{"compound": "three-step CpRu(CO)2Et/O₃/H₂ thermal ALD process for Ru on Ru(0001)", "system": "doses: 10 Pa for 2 s then 100 Pa for 10 s then 100 Pa for 10 s, with 5 s purges", "method": "a mean-field microkinetic model on optB88-vdW//rev-vdW-DF2 (worse than guessing on published processes)", "remark": "this model missed its lab check; the model has no sink for the precursor's carbon, so any that stays limits growth; no growth of Ru, with solid C favoured; that may be false, as this functional puts deposition too far uphill", "net Ru growth per cycle (200 °C) [atoms/nm²]": 0.00}